Pca2_1 HfO2 (001) slab in vacuum (12 cation layers), polar axis: c, cell area: 26 Å², adsorbed H2O: 2 per face, H⁺ moved from positive to negative face: 1
functional: r²SCAN+rVV10
remark: not checked against measurements
surface formation energy (mean of both faces, relative to the crystal and free H2O at 0 K): -0.17 J/m²
E_rel w.r.t. monoclinic P21/c bulk and H2O(g) at 0 K: 21.1 meV per cation
bulk energy of the parent phase with respect to monoclinic P21/c bulk: 44.8 meV per cation

β-Ga2O3(010) slab in vacuum (10 cation layers, bulk space group C2/m), indexed with a = 12.2 Å, b = 3.0 Å, c = 5.8 Å, 2 × (O → 2 F) per 69 Å² surface cell on each side
functional: PBEsol on r²SCAN+rVV10 geometries
remark: not checked against measurements
surface formation energy (mean of both faces, relative to the crystal and free HF and H2O at 0 K): 0.64 J/m²
energy relative to the bulk β (C2/m) phase and free HF and H2O at 0 K: 138.2 meV per cation
substitution energy per O replaced with 2 F, relative to the clean slab, with HF as reactant and H2O as by-product (negative if exothermic): -1.556 eV
absolute vacuum-level difference between the two surfaces: 0.47 eV

a free-standing (001) film of 6 cation layers cut from monoclinic (P21/c) ZrO2, with 2 HF taken up on each face per 27 Å² cell
functional: LDA on r²SCAN+rVV10 geometries
remark: not checked against measurements
surface formation energy (mean of both faces, relative to the crystal and free HF at 0 K): -0.88 J/m²
E_rel w.r.t. monoclinic P21/c bulk and HF(g) at 0 K: -245.1 meV per cation
reaction energy per HF taken up by the bare film (negative if exothermic): -2.276 eV

cubic AlIr(210) slab (Pm-3m), outer planes as cut: Al/Ir/Al/Ir at depths of 0.0/0.7/1.3/2.0 Å
functional: optB88-vdW//rev-vdW-DF2
remark: not checked against measurements
surface formation energy (at mid-range chemical potentials): 1.96 J/m²

self-supporting (100)-cut sheet of tetragonal anatase (I41/amd) TiO2 made up of 4 layers of cations, uncovered surfaces
functional: PBEsol on r²SCAN+rVV10 geometries
remark: not checked against measurements
surface formation energy (mean of both faces): 0.63 J/m²
absolute vacuum-level difference between the two surfaces: 0.00 eV

free-standing (001) slab of nonpolar orthorhombic (Pbcn) Hf0.5Zr0.5O2 with 4 cation layers, pristine surface, alternating planes of hafnium and zirconium, indexed using lattice parameters 5.0, 5.7 and 5.2 Å
functional: one-shot HSE06 on r²SCAN+rVV10 orbitals and geometries
remark: not checked against measurements
surface formation energy (mean of both faces): 1.57 J/m²
relative energy with the bulk monoclinic (P21/c) phase set to zero: 773.9 meV per cation
bulk energy of the parent phase with respect to monoclinic P21/c bulk: 82.6 meV per cation

a free-standing (110) film of 8 cation layers cut from cubic (fluorite, Fm-3m) CeO2, in-plane lattice relaxed, with areas as cut, bare
functional: LDA on r²SCAN+rVV10 geometries
remark: not checked against measurements
surface formation energy (mean of both faces): 1.27 J/m²
energy relative to the bulk cubic (fluorite, Fm-3m) phase: 412.8 meV per cation
absolute vacuum-level difference between the two surfaces: 0.00 eV

cubic Ir(211) slab (Fm-3m)
functional: r²SCAN+rVV10//rev-vdW-DF2
remark: not checked against measurements
surface formation energy: 3.47 J/m²

tetragonal Al3Ta(110) slab (I4/mmm), outer planes as cut: Al2/AlTa/Al2/AlTa at depths of 0.0/1.4/2.7/4.1 Å, axes: 3.8 × 3.8 × 8.6 Å
functional: r²SCAN+rVV10//rev-vdW-DF2
remark: not checked against measurements
surface formation energy (at mid-range chemical potentials): 1.55 J/m²

cubic MgO (100) slab model (rock salt, Fm-3m, 8 cation layers, no substrate), 2×2 surface unit cell, area 35 Å², NH3 adsorbed on both sides, 2 on each
functional: r²SCAN on r²SCAN+rVV10 geometries
remark: not checked against measurements
surface formation energy (mean of both faces, relative to the crystal and free NH3 at 0 K): 0.66 J/m²
energy relative to the bulk rock salt (Fm-3m) phase and free NH3 at 0 K: 90.6 meV per cation
reaction energy per NH3 taken up by the bare film (negative if exothermic): -0.476 eV

a free-standing (01-12) film of 8 cation layers cut from α (corundum, R-3c) Al2O3, indexed on a 4.8 × 4.8 × 13.0 Å cell, at -2% biaxial strain, bare
functional: r²SCAN+rVV10
remark: not checked against measurements
surface formation energy (mean of both faces, relative to the equally strained crystal): 2.25 J/m²
energy relative to the bulk α (corundum, R-3c) phase without strain: 436.2 meV per cation
energy of the equally strained crystal that it was cut from relative to the bulk α (corundum, R-3c) phase without strain: 27.1 meV per cation
absolute vacuum-level difference between the two surfaces: 0.00 eV

hexagonal Si2V(11-22) slab (P6_222), outer planes as cut: VSi2/Si/VSi/VSi2 at depths of 0.0/1.2/1.3/1.6 Å
functional: RPBE//rev-vdW-DF2
remark: not checked against measurements
surface formation energy: 2.12 J/m²

PdAl (P213), (110) surface, outer planes as cut: Al/Al/AlPd/Pd at depths of 0.0/0.4/1.1/1.8 Å
functional: RPBE//rev-vdW-DF2
remark: not checked against measurements
surface formation energy (at mid-range chemical potentials): 1.55 J/m²

tetragonal Al3Zr(112) slab (I4/mmm), outer planes as cut: Al2/AlZr/Al2/AlZr at depths of 0.0/0.7/1.3/2.0 Å, axes: 4.0 × 4.0 × 17.3 Å
functional: r²SCAN+rVV10//rev-vdW-DF2
remark: not checked against measurements
surface formation energy (at mid-range chemical potentials): 1.73 J/m²

cubic NiSi2(100) slab (Fm-3m), outer planes as cut: Ni/Si2/Ni/Si2 at depths of 0.0/1.4/2.7/4.1 Å
functional: RPBE//rev-vdW-DF2
remark: not checked against measurements
surface formation energy (at mid-range chemical potentials): 1.44 J/m²

hexagonal NbSi2(10-12) slab (P6_422), outer planes as cut: NbSi/Si/Si/Si at depths of 0.0/0.4/0.8/0.9 Å
functional: optB88-vdW//rev-vdW-DF2
remark: not checked against measurements; the surface reconstructs far from this termination
surface formation energy (at mid-range chemical potentials): 2.31 J/m²